compound & symmetry & functional & magnetization M [μB/atom] \\
\hline
SmLuSi & I4/mmm & r²SCAN & 2.0 \\
tetragonal indium gallium titanium phosphide (InGa$_2$TiP$_4$) & #111 & HSE06 & 0.1 \\